Simulation summary

At the r2SCAN meta-GGA level, pentlandite-type Co₈RuS₈ shows a magnetic moment of 0.0 μ_B/atom. At the r2SCAN+U+rVV10 level, MgTiSeCl₃ [No. 164] (remark: the magnetic order is undecided) shows a magnetic moment of 0.0 μ_B/atom. At the r2SCAN meta-GGA level, LiCrO2 [Fd-3m] shows a magnetic moment of 0.0 μ_B/atom. At the r2SCAN meta-GGA level, BePdF₆ [No. 148] shows a magnetic moment of 0.0 μ_B/atom.